First-principles data

When Sc₄SiSe₃ (Cmmm) is calculated with DFT (r2SCAN), the Debye temperature (elastic) is 420.3 K.
When Co2NiAl5 (I4mm) is calculated with EAM (force field) (remark: doubtful: it relaxed to a cell whose proportions differ from the given one's by over 8%), the volume per atom is 12.4 Å3/atom.
We ran MS-B86bl on Sc₃Ir₂Mg₃ (P-62m) and found that its volume per atom is 20.1 Å3/atom.
When SnSi₆C₇ (Imm2) is calculated with PET-OMat-S (machine-learned potential), the Debye temperature (elastic) is 934.0 K.
When Fr2ZnCdAs2 (P-6m2) (+1% biaxial strain in the (0001) plane) is calculated with PET-MAD-S 1.6 (machine-learned potential), the E_strain is 1.856 meV per atom and the average in-plane stress (tensile positive) is 0.844 GPa.
We ran PET-OMat-S (machine-learned potential) on SrCaRh₂In₈ (Pmm2) and found that its lowest optical phonon frequency at Γ (imaginary shown as negative) is 41.46 cm⁻¹.
We ran DFT (r2SCAN) on Sr2CdGeN (P21/m) and found that its Debye temperature (elastic) is 267.0 K.
When RuRh₂In₃ (P4/mmm) is calculated with MACE-MPA-0 (machine-learned potential), the lowest optical phonon frequency at Γ (imaginary shown as negative) is 81.37 cm⁻¹.
We ran DFT (PBEsol) on FeCo₅Zn₂ (I4/mmm) and found that its D(E) averaged from about 0.2 eV below to about 0.2 eV above EF is 0.817 states/eV per atom, its electron spin polarization in an energy window around EF is -52.56 %, its largest single-site spin moment (m_max) is 2.582 μ_B, its E_MAE (easy axis > 0) is 0.024 meV per atom, its magnetocrystalline anisotropy energy density (positive for an easy axis) is 0.351 MJ/m³ and its orbital magnetic moment μL of the most magnetic species is 0.048 μ_B.
When TiWAlC (P-3m1) is calculated with DFT (PBEsol), the D(E) averaged from about 0.2 eV below to about 0.2 eV above EF is 0.337 states/eV per atom.
We ran DFT (r2SCAN) on Ti₂N₂Te (P-3m1) and found that its E_f is -1.34 eV/atom.
We ran HISS on Sr4RhAg3 (R-3m) and found that its C33 is 55.95 GPa, its C44 is 17.38 GPa, its isotropic Poisson ratio (VRH) is 0.298, its longitudinal acoustic velocity (polycrystalline average) is 3.035 km s⁻¹, its vt (polycrystal) is 1.627 km s⁻¹ and its Debye temperature (elastic) is 176.1 K.
We ran SCAN+rVV10 on Ga2O2ClBr (Pmm2) (remark: doubtful) and found that its harmonic mean of the directional hole effective masses is 1.280 m₀.
We ran N12 on Ba₂ZrGeO₆ (P4/mmm) (33% unlike-species pairs, P4/mmm ordering) and found that its total-energy difference E − E(ordered Fm-3m) is 48.89 meV per atom.
We ran DFT (r2SCAN) on UAgAl (P6₃/mmc) and found that its E_f is -0.11 eV/atom.
We ran DFT (PBEsol) on Ti₅NbCo₆ (Immm) and found that its E_f is -0.37 eV/atom.
We ran r2SCAN+rVV10 on GePbC₂ (P3m1) (at p = 1 GPa) and found that its D(E) averaged from about 0.4 eV below to about 0.4 eV above EF is 0.112 states/eV per atom.
When HfTi3Se8 (C2/m) (at 1.5 GPa) is calculated with DFT (PBEsol), the D(E) averaged from about 0.4 eV below to about 0.4 eV above EF is 0.304 states/eV per atom.
We ran DFT (r2SCAN) on Hf₈NiPd (P4/mmm) (ε_[110] = -1%, uniaxial) and found that its D(E) averaged from about 0.2 eV below to about 0.2 eV above EF is 0.891 states/eV per atom, its E_strain is 0.752 meV per atom and its σ_uniaxial (tensile > 0) is -1.110 GPa.
We ran DFT (PBEsol) on Fr₂AsOF₅ (I4mm) (remark: doubtful: the cell isn't fully relaxed) and found that its E_f is -2.36 eV/atom.
When AcLaTl₂Te₃Se (C2/m) (ε_biax = -1% in the (001) plane) is calculated with hybrid DFT (HSE06), the d_max from Te to its first coordination shell is 3.499 Å and the perpendicular strain ε⊥ along the (001) normal is 0.903 %.
When BaCrFeP₂O₈ (R3) is calculated with DFT (r2SCAN), the largest single-site spin moment (m_max) is 3.350 μ_B.
We ran EAM (force field) on Pt₅Cu (P-6m2) (remark: without LO-TO splitting) and found that its highest optical phonon frequency at Γ is 233 cm⁻¹.
We ran DFT (PBEsol) on Sc₂MnAgC (P4/mmm) (strained +1.5% in shear between [001] and [110]) and found that its D(E) averaged from about 0.4 eV below to about 0.4 eV above EF is 0.732 states/eV per atom, its largest single-site spin moment (m_max) is 2.215 μ_B, its E_strain is 0.653 meV per atom and its shearing stress is 0.892 GPa.